| Formula | Case | Functional | Bader charge of the reacting In atom at the transition state [e] | Bader charge of the reacting H atom at the transition state [e] |
|---|---|---|---|---|
| clean GaAs(110) | reaction AsH3(g) → AsH2* + H* (dissociative adsorption; AsH2 goes to the In atom and H to the As atom) at two bonded surface atoms (bare In and bare As), 1.35 nm² cell | r²SCAN+rVV10 | 0.80 | 0.00 |